Relaxed structures from a DFT study of HCO adsorbed on Ru(10-15) precovered with 1.8 (EtCp) per nm²

They can include metastable forms and reference structures, such as a clean host or a free molecule. Learned potentials proposed many of the starting structures, and made any amorphous part.

A slab (C22H28ORu100), relaxed in rev-vdW-DF2 with the first 50 atoms held:
151
Lattice="14.2115 0 0 -6.4626 11.9131 0 0 0 25" pbc="T T F"
Ru 7.378 0.919 6
Ru 6.086 3.301 6
Ru 4.793 5.684 6
Ru 3.501 8.067 6
Ru 2.208 10.449 6
Ru 0.273 0.148 6.134
Ru -1.02 2.53 6.134
Ru -2.312 4.913 6.134
Ru -3.605 7.296 6.134
Ru -4.897 9.678 6.134
Ru 4.793 1.058 6.803
Ru 3.501 3.441 6.803
Ru 2.208 5.824 6.803
Ru 0.916 8.206 6.803
Ru -0.377 10.589 6.803
Ru 11.899 0.287 6.937
Ru 10.607 2.67 6.937
Ru 9.314 5.053 6.937
Ru 8.022 7.435 6.937
Ru 6.729 9.818 6.937
Ru 2.208 1.198 7.607
Ru 0.916 3.581 7.607
Ru -0.377 5.963 7.607
Ru -1.669 8.346 7.607
Ru -2.962 10.729 7.607
Ru 9.314 0.427 7.741
Ru 8.022 2.81 7.741
Ru 6.729 5.192 7.741
Ru 5.437 7.575 7.741
Ru 4.144 9.957 7.741
Ru -0.377 1.338 8.411
Ru -1.669 3.72 8.411
Ru -2.962 6.103 8.411
Ru -4.254 8.485 8.411
Ru -5.547 10.868 8.411
Ru 6.729 0.567 8.544
Ru 5.437 2.949 8.544
Ru 4.144 5.332 8.544
Ru 2.852 7.714 8.544
Ru 1.559 10.097 8.544
Ru 11.25 1.477 9.214
Ru 9.957 3.86 9.214
Ru 8.665 6.242 9.214
Ru 7.372 8.625 9.214
Ru 6.08 11.008 9.214
Ru 4.144 0.706 9.348
Ru 2.852 3.089 9.348
Ru 1.559 5.471 9.348
Ru 0.267 7.854 9.348
Ru -1.026 10.237 9.348
Ru 8.669 1.623 10.012
Ru 7.375 4.003 10.022
Ru 6.085 6.386 10.011
Ru 4.793 8.772 10.006
Ru 3.502 11.151 10.011
Ru 1.563 0.84 10.13
Ru 0.274 3.234 10.116
Ru -1.017 5.611 10.128
Ru -2.305 7.998 10.115
Ru -3.605 10.387 10.132
Ru 6.084 1.764 10.781
Ru 4.783 4.148 10.768
Ru 3.494 6.533 10.788
Ru 2.202 8.906 10.796
Ru 0.916 11.29 10.784
Ru 13.179 0.984 10.941
Ru 11.881 3.358 10.941
Ru 10.583 5.751 10.948
Ru 9.321 8.131 10.931
Ru 8.009 10.503 10.963
Ru 3.448 1.863 11.61
Ru 2.183 4.271 11.64
Ru 0.884 6.635 11.623
Ru -0.396 9.029 11.625
Ru -1.69 11.415 11.644
Ru 10.57 1.119 11.714
Ru 9.301 3.497 11.72
Ru 8.007 5.887 11.708
Ru 6.701 8.266 11.72
Ru 5.414 10.639 11.712
Ru 0.901 2.038 12.315
Ru -0.429 4.404 12.334
Ru -1.693 6.768 12.324
Ru -2.953 9.193 12.306
Ru -4.301 11.551 12.345
Ru 7.996 1.235 12.452
Ru 6.695 3.645 12.543
Ru 5.374 6.04 12.465
Ru 4.128 8.382 12.47
Ru 2.829 10.797 12.469
Ru 12.58 2.201 13.146
Ru 11.301 4.584 13.082
Ru 9.998 6.975 13.138
Ru 8.723 9.297 13.148
Ru 5.454 1.404 13.248
Ru 4.11 3.77 13.226
Ru 2.89 6.231 13.222
Ru 7.394 11.764 13.152
Ru 1.621 8.551 13.299
Ru 0.267 10.944 13.254
H 3.73 11.488 14.435
C 7.14 3.344 14.722
H 8.22 3.451 14.838
C 6.217 4.44 14.767
H -1.84 9.343 14.757
H 6.508 5.49 14.858
C 1.039 9.487 14.904
C 0.044 0.814 15.149
C 6.398 2.117 15.082
C 8.928 6.96 15.071
C 8.198 8.235 15.063
C -0.646 2.116 15.152
C 4.891 3.969 15.19
H 8.461 5.993 15.249
H 7.118 8.308 15.201
H -3.096 11.443 15.246
C 11.955 0.435 15.285
C 12.153 1.858 15.283
C 5.017 2.508 15.277
C -3.897 7.256 15.329
C 9.157 9.279 15.33
O 0.833 10.704 15.271
C 6.78 11.706 15.264
H 1.089 0.703 15.44
H -0.154 3.049 15.425
H 2.07 4.216 15.359
C -3.755 8.681 15.414
H 4.859 9.571 15.506
C 4.195 11.643 15.455
H 6.867 1.266 15.58
H 11.395 2.571 15.61
H 0.687 8.681 15.608
H 6.926 10.687 15.613
H 3.987 5.826 15.75
H -3.134 6.554 15.665
C -2.474 9.405 15.67
H -5.263 10.281 15.695
H 4.282 1.888 15.791
H 9.94 0.388 15.973
C 4.027 4.784 16.131
C 4.306 10.283 16.14
C -2.627 10.87 16.066
C 2.608 4.248 16.322
H 3.308 9.857 16.305
H -1.638 11.311 16.255
H -1.905 8.848 16.437
H 2.612 3.23 16.742
H 2.039 4.89 17.01
H -3.24 10.984 16.973
H 4.535 4.84 17.115
H 4.819 10.364 17.111

A slab (C22H28ORu100), relaxed in rev-vdW-DF2 with the first 50 atoms held:
151
Lattice="14.2115 0 0 -6.4626 11.9131 0 0 0 25" pbc="T T F"
Ru 7.378 0.919 6
Ru 6.086 3.301 6
Ru 4.793 5.684 6
Ru 3.501 8.067 6
Ru 2.208 10.449 6
Ru 0.273 0.148 6.134
Ru -1.02 2.53 6.134
Ru -2.312 4.913 6.134
Ru -3.605 7.296 6.134
Ru -4.897 9.678 6.134
Ru 4.793 1.058 6.803
Ru 3.501 3.441 6.803
Ru 2.208 5.824 6.803
Ru 0.916 8.206 6.803
Ru -0.377 10.589 6.803
Ru 11.899 0.287 6.937
Ru 10.607 2.67 6.937
Ru 9.314 5.053 6.937
Ru 8.022 7.435 6.937
Ru 6.729 9.818 6.937
Ru 2.208 1.198 7.607
Ru 0.916 3.581 7.607
Ru -0.377 5.963 7.607
Ru -1.669 8.346 7.607
Ru -2.962 10.729 7.607
Ru 9.314 0.427 7.741
Ru 8.022 2.81 7.741
Ru 6.729 5.192 7.741
Ru 5.437 7.575 7.741
Ru 4.144 9.957 7.741
Ru -0.377 1.338 8.411
Ru -1.669 3.72 8.411
Ru -2.962 6.103 8.411
Ru -4.254 8.485 8.411
Ru -5.547 10.868 8.411
Ru 6.729 0.567 8.544
Ru 5.437 2.949 8.544
Ru 4.144 5.332 8.544
Ru 2.852 7.714 8.544
Ru 1.559 10.097 8.544
Ru 11.25 1.477 9.214
Ru 9.957 3.86 9.214
Ru 8.665 6.242 9.214
Ru 7.372 8.625 9.214
Ru 6.08 11.008 9.214
Ru 4.144 0.706 9.348
Ru 2.852 3.089 9.348
Ru 1.559 5.471 9.348
Ru 0.267 7.854 9.348
Ru -1.026 10.237 9.348
Ru 8.669 1.623 10.012
Ru 7.375 4.003 10.022
Ru 6.086 6.386 10.011
Ru 4.793 8.772 10.006
Ru 3.502 11.151 10.011
Ru 1.563 0.84 10.129
Ru 0.274 3.234 10.116
Ru -1.016 5.611 10.128
Ru -2.306 7.998 10.115
Ru -3.605 10.387 10.132
Ru 6.084 1.764 10.781
Ru 4.783 4.148 10.769
Ru 3.494 6.534 10.788
Ru 2.202 8.906 10.796
Ru 0.917 11.29 10.784
Ru 13.179 0.984 10.941
Ru 11.881 3.358 10.941
Ru 10.583 5.751 10.948
Ru 9.321 8.13 10.931
Ru 8.009 10.503 10.963
Ru 3.448 1.864 11.608
Ru 2.184 4.271 11.64
Ru 0.884 6.636 11.623
Ru -0.395 9.029 11.625
Ru -1.689 11.415 11.643
Ru 10.57 1.119 11.714
Ru 9.302 3.497 11.72
Ru 8.007 5.887 11.708
Ru 6.702 8.266 11.72
Ru 5.414 10.639 11.712
Ru 0.901 2.038 12.315
Ru -0.429 4.405 12.333
Ru -1.692 6.768 12.324
Ru -2.953 9.194 12.306
Ru -4.301 11.552 12.345
Ru 7.996 1.235 12.452
Ru 6.697 3.646 12.546
Ru 5.374 6.04 12.464
Ru 4.129 8.383 12.47
Ru 2.829 10.797 12.469
Ru 12.581 2.202 13.146
Ru 11.301 4.584 13.082
Ru 10.001 6.977 13.138
Ru 8.724 9.298 13.149
Ru 5.452 1.404 13.246
Ru 4.113 3.773 13.228
Ru 2.891 6.231 13.221
Ru 7.394 11.764 13.152
Ru 1.622 8.551 13.298
Ru 0.268 10.945 13.253
H 3.73 11.495 14.436
C 7.147 3.318 14.725
H -1.84 9.379 14.746
H 8.229 3.402 14.841
C 6.249 4.434 14.761
H 6.562 5.476 14.854
C 1.04 9.485 14.904
C 0.046 0.814 15.147
C 6.379 2.108 15.084
C 8.951 6.961 15.078
C 8.209 8.229 15.068
C -0.642 2.118 15.151
C 4.91 3.993 15.182
H 7.129 8.293 15.206
H -3.112 11.467 15.233
C 11.956 0.44 15.285
C 12.157 1.862 15.283
C 5.004 2.529 15.271
H 8.496 5.99 15.266
C -3.875 7.272 15.326
C 9.158 9.283 15.33
O 0.83 10.702 15.271
C 6.78 11.709 15.263
H 1.091 0.702 15.438
H -0.148 3.05 15.421
H 2.094 4.295 15.38
C -3.747 8.698 15.41
H 4.858 9.578 15.508
C 4.195 11.65 15.456
H 6.827 1.252 15.594
H 11.401 2.577 15.611
H 0.69 8.679 15.608
H 6.924 10.689 15.611
H 4.049 5.87 15.739
H -3.103 6.579 15.659
C -2.473 9.436 15.661
H -5.271 10.283 15.695
H 4.255 1.926 15.785
H 9.941 0.397 15.975
C 4.072 4.83 16.126
C 4.305 10.29 16.142
C -2.639 10.9 16.054
H -1.654 11.349 16.243
C 2.644 4.325 16.337
H 3.307 9.865 16.307
H -1.896 8.885 16.427
H 2.631 3.31 16.766
H 2.095 4.985 17.025
H -3.253 11.011 16.961
H 4.59 4.881 17.104
H 4.817 10.371 17.113

A slab (C22H28ORu100), relaxed in rev-vdW-DF2 with the first 50 atoms held:
151
Lattice="14.2115 0 0 -6.4626 11.9131 0 0 0 25" pbc="T T F"
Ru 7.378 0.919 6
Ru 6.086 3.301 6
Ru 4.793 5.684 6
Ru 3.501 8.067 6
Ru 2.208 10.449 6
Ru 0.273 0.148 6.134
Ru -1.02 2.53 6.134
Ru -2.312 4.913 6.134
Ru -3.605 7.296 6.134
Ru -4.897 9.678 6.134
Ru 4.793 1.058 6.803
Ru 3.501 3.441 6.803
Ru 2.208 5.824 6.803
Ru 0.916 8.206 6.803
Ru -0.377 10.589 6.803
Ru 11.899 0.287 6.937
Ru 10.607 2.67 6.937
Ru 9.314 5.053 6.937
Ru 8.022 7.435 6.937
Ru 6.729 9.818 6.937
Ru 2.208 1.198 7.607
Ru 0.916 3.581 7.607
Ru -0.377 5.963 7.607
Ru -1.669 8.346 7.607
Ru -2.962 10.729 7.607
Ru 9.314 0.427 7.741
Ru 8.022 2.81 7.741
Ru 6.729 5.192 7.741
Ru 5.437 7.575 7.741
Ru 4.144 9.957 7.741
Ru -0.377 1.338 8.411
Ru -1.669 3.72 8.411
Ru -2.962 6.103 8.411
Ru -4.254 8.485 8.411
Ru -5.547 10.868 8.411
Ru 6.729 0.567 8.544
Ru 5.437 2.949 8.544
Ru 4.144 5.332 8.544
Ru 2.852 7.714 8.544
Ru 1.559 10.097 8.544
Ru 11.25 1.477 9.214
Ru 9.957 3.86 9.214
Ru 8.665 6.242 9.214
Ru 7.372 8.625 9.214
Ru 6.08 11.008 9.214
Ru 4.144 0.706 9.348
Ru 2.852 3.089 9.348
Ru 1.559 5.471 9.348
Ru 0.267 7.854 9.348
Ru -1.026 10.237 9.348
Ru 8.668 1.623 10.012
Ru 7.371 4.002 10.028
Ru 6.087 6.386 10.013
Ru 4.794 8.773 10.006
Ru 3.502 11.15 10.011
Ru 1.562 0.84 10.127
Ru 0.274 3.234 10.114
Ru -1.017 5.611 10.127
Ru -2.305 7.999 10.114
Ru -3.605 10.387 10.131
Ru 6.085 1.764 10.781
Ru 4.787 4.145 10.774
Ru 3.493 6.532 10.787
Ru 2.203 8.906 10.796
Ru 0.919 11.291 10.786
Ru 13.178 0.984 10.94
Ru 11.878 3.36 10.942
Ru 10.583 5.751 10.949
Ru 9.32 8.13 10.933
Ru 8.009 10.503 10.963
Ru 3.447 1.865 11.604
Ru 2.179 4.273 11.637
Ru 0.885 6.637 11.621
Ru -0.395 9.029 11.624
Ru -1.689 11.416 11.641
Ru 10.57 1.118 11.713
Ru 9.303 3.5 11.709
Ru 8.006 5.888 11.713
Ru 6.703 8.267 11.721
Ru 5.414 10.641 11.712
Ru 0.902 2.038 12.313
Ru -0.428 4.404 12.332
Ru -1.691 6.769 12.322
Ru -2.951 9.194 12.304
Ru -4.298 11.553 12.342
Ru 7.999 1.238 12.454
Ru 5.373 6.038 12.463
Ru 4.129 8.383 12.471
Ru 2.83 10.797 12.469
Ru 6.71 3.641 12.584
Ru 12.585 2.202 13.144
Ru 11.307 4.588 13.087
Ru 10.009 6.982 13.141
Ru 8.733 9.304 13.149
Ru 5.435 1.402 13.239
Ru 4.111 3.784 13.224
Ru 2.891 6.229 13.22
Ru 7.399 11.762 13.15
Ru 1.623 8.555 13.298
Ru 0.268 10.944 13.253
H 3.731 11.534 14.485
H 9.187 3.925 14.71
H -1.808 9.418 14.734
C 7.166 3.178 14.799
C 6.367 4.369 14.781
H 9.065 2.178 14.867
H 6.767 5.376 14.896
C 1.055 9.505 14.902
C 0.083 0.812 15.136
C 6.261 2.046 15.114
C -0.608 2.113 15.137
C 4.98 4.041 15.136
C 8.986 6.992 15.093
C 8.245 8.259 15.083
C 8.614 3.125 15.22
H 7.166 8.322 15.234
H -3.071 11.501 15.242
C 11.997 0.428 15.3
C 12.192 1.853 15.282
C 4.924 2.59 15.264
H 8.533 6.026 15.302
C -3.837 7.302 15.325
C -5.014 9.313 15.329
O 0.861 10.724 15.268
C 6.822 11.705 15.273
H 1.132 0.705 15.417
H -0.115 3.049 15.397
C -3.708 8.728 15.406
H 4.914 9.559 15.403
C 4.243 11.627 15.487
H 11.443 2.57 15.617
H 0.702 8.704 15.611
H 6.973 10.686 15.621
H 6.619 1.166 15.657
H 4.361 4.72 15.729
H -3.063 6.609 15.655
C -2.435 9.466 15.654
H -5.227 10.316 15.687
H 4.105 2.064 15.756
H 10.017 0.341 16.08
C 4.378 10.232 16.092
C -2.602 10.926 16.06
H 3.386 9.793 16.261
H -1.618 11.374 16.258
H -1.851 8.91 16.411
C 8.752 3.245 16.745
H -3.22 11.028 16.965
H 9.808 3.213 17.053
H 8.324 4.194 17.105
H 4.917 10.261 17.051
H 8.227 2.424 17.256
